compound	symmetry	case	functional	remark	result
Ba3Au2Zn2P4	P-3m1	Al at the Zn position (Al_{Zn}), 1 in 8	DFT (r2SCAN)	-	lattice parameter a 4.324 angstrom; c-axis lattice parameter 16.56 angstrom; average distance from the dopant site to its 4 nearest neighbors 2.478 angstrom; relative change in volume per atom 0.115 %
TiNbSb	I4mm	-	DFT (r2SCAN)	-	lattice parameter a 3.545 angstrom; c-axis lattice parameter 8.873 angstrom; density 7.817 g/cc; mean nearest-neighbour (NN) spacing 2.900 angstrom; shortest interatomic distance 2.891 angstrom
ErCoIn5	P4/mmm	Cu at the Co position (Cu_{Co}), 1 in 4	DFT (PBEsol)	doubtful	lattice parameter a 4.531 angstrom; c-axis lattice parameter 7.376 angstrom; average distance from the dopant site to its 8 nearest neighbors 2.735 angstrom; relative change in volume per atom 1.177 %
CuGa3As2Se2	P-4m2	Co at the Cu position (Co_{Cu}), 1 in 4	DFT (PBEsol)	-	lattice parameter a 3.982 angstrom; c-axis lattice parameter 11.16 angstrom; average distance from the dopant site to its 4 nearest neighbors 2.339 angstrom; relative change in volume per atom 0.019 %